Computed values

crystal; symmetry; expt.; method; high-frequency relative permittivity
CdAs2; I4122; electronic permittivity = 10 (high-frequency reflectivity); DFT-r2SCAN; 12.46